Calculated properties

According to r2SCAN + harmonic transition-state theory, a Si•(O₂Si) dangling bond near the Si(110)/SiO2 boundary (1.4 Å into the amorphous SiO2 from interface 1, total charge 0, reaction: Si-H + HCl → Si-Cl + H2) (remark: one path at one site in one model; the products have a lower arrangement; only H's modes are counted; no tunnelling; not checked against measurements) has a KIE (k_H/k_D) of the reverse reaction at 125 °C of 2.0 and a KIE (k_H/k_D) of the reverse reaction at 400 °C of 1.9.